* GaS, neutral Ga-on-S antisite in a sheet, 36-atom cell, S-rich: PBE formation energy E_f 4.82 eV
* Al4Hf2C5 (R-3m), neutral O interstitial, 33-atom cell, from the pure elements: SevenNet-l3i5 (machine-learned potential) formation energy E_f -0.67 eV
* 1T-PtSe2 (P-3m1), neutral Pt-on-Se antisite, 27-atom cell, Pt-rich: PBEsol formation energy E_f 0.15 eV
* AlCNbW (P-6m2, No. 187), neutral Nb-on-W antisite defect, 32-atom cell, from the pure elements: r²SCAN formation energy E_f -1.35 eV
* RuCuAl4 (R-3m), neutral Cu vacancy, 24-atom cell, from the pure elements: SevenNet-0 (machine-learned potential) formation energy E_f 0.87 eV
* B20 rhodium silicide, neutral Rh monovacancy, 32-atom cell, Si-rich: PET-OMat-S (machine-learned potential) formation energy E_f 0.19 eV
* ordered Hg0.5Zn0.5S (P63mc, No. 186), neutral interstitial Cu atom, 32-atom cell, from the pure elements: RPBE (remark: doubtful: it includes the strain energy of another functional's geometry) formation energy E_f 2.36 eV
* half-Heusler CuMgSn, neutral Sn monovacancy, 24-atom cell, from the pure elements: PET-OMAD-S (machine-learned potential) formation energy E_f 2.29 eV